First-principles data

At the scalar-relativistic r²SCAN level, the cesium–iridium neutral-atom pair in isolation (best candidate found for the electronic ground state) shows a HOMO level at 1.5 Å separation of -5.48 eV, a HOMO level at 1.6 Å separation of -5.33 eV, a HOMO level at 1.8 Å separation of -4.28 eV, a HOMO level at 2 Å separation of -3.56 eV, a HOMO level at 2.2 Å separation of -3.93 eV and a HOMO level at 2.4 Å separation of -3.98 eV.
At the r²SCAN+rVV10 level, the reaction Ga* + 3 F* + Sn(acac)2(g) → Ga vacancy + GaF2(acac)(g) + SnF(acac)(g) at a top Ga atom (originally bonded to 6 F) on GaF3(01-12) at its sixfold site (2.01 nm² cell) (remark: this method missed its lab check on which materials etch) shows an energy change of the overall reaction per etched atom of 3.35 eV.
At the harmonic transition-state theory on r²SCAN+rVV10//rev-vdW-DF2 level, the reaction cyclo[CH(SiCl2)CHCHCHCH]* → (Cp)* + SiCl2* on Si-terminated NiSi2(111) (remark: the same calculation in rev-vdW-DF2 missed its lab check on barriers; a much lower path may exist) shows a log10 kf(200 °C) in s⁻¹ of -3.9, a log10 kf(300 °C) in s⁻¹ of -0.7, a log10 kf(400 °C) in s⁻¹ of 1.5 and a lg(k_rev/s⁻¹) at 300 °C, site-normalised, unit coverages of 4.8.
According to LC-ωPBE-D3(BJ)/SMD//B3LYP-D4, the cleavage of the Ge-Cl bond in Ge(OH)₃-Cl by aqueous F⁻ (associative attack at 1 molar etchant, with 3 more water molecules included explicitly) (remark: this method missed its lab check) has a Gibbs free energy of the reactant complex relative to the separated reactants at 25 °C of 13.8 kJ/mol, a Gibbs free energy of the first transition state (Ge-F bond formation) relative to the separated reactants at 25 °C of 30.6 kJ/mol, a relative Gibbs energy of the intermediate adduct (25 °C, separated reactants taken as zero) of -3.7 kJ/mol, a ΔG‡(TS2) with respect to the separated reactants for Ge–Cl bond scission at 25 °C of 5.0 kJ/mol and a ΔGPC relative to isolated reactants (T = 25 °C) of -9.2 kJ/mol.